Calculated properties

Compound  Symmetry  Method  Magnetic moment [μB per atom]
CoGaSn  F-43m, #216  r2SCAN  0.0